## Si(111) with a monolayer of H (one on each outermost Si atom), etch step (*Si)GeH(OH)2 → *Si(OH) + GeH(OH)(g) (GeH(OH) leaving), in-plane cell area of 1.15 nm²
rev-vdW-DF2//r2SCAN+rVV10 results
remark: r2SCAN+rVV10 missed its lab check on barriers
energy barrier: 1.01 eV
effective barrier (largest energy rise from an earlier to a later state along the pathway, including desorption): 1.01 eV

## wurtzite AlN, interstitial Si atom (Si_i), net charge +4 e
r2SCAN + T-matrix results
remark: not checked against measurements; the defect's scattering is probably a little low; a weak resonance can come from the cell's size; rough, as an atom is too loosely held to be harmonic
phonon frequency at the scattering resonance: 1.9 THz

## SiHCl2* → SiHCl* + Cl* step on the Si-terminated PtSi(011) slab (axes b < a < c)
optB88-vdW//rev-vdW-DF2 results
remark: the same calculation in rev-vdW-DF2 missed its lab check; no saddle was found on the path
energy barrier of the proposed pathway from the adsorbed reactant: 0.34 eV

## S substituting for Ni at the coincidence interface of NiAl(110) with two sheets of graphene, most stable site, one solute atom per 1.04 nm², matched at 9:20 surface cells, rotated by 30°, graphene strained by 0.8% and -1.2%
r2SCAN+rVV10 results
remark: an idealized interface, with no sites tried inside the graphene
closest S-Ni separation at the solute atom: 2.21 Å
closest S-Al separation at the solute atom: 2.33 Å
closest S-C separation at the solute atom: 2.91 Å
net Bader charge of the S solute: -1.38 e
Voronoi volume VV of solute S: 19.3 Å3